First-principles data

1. NaTe [Im-3m]: PBE calculated band-gap energy 1.5 eV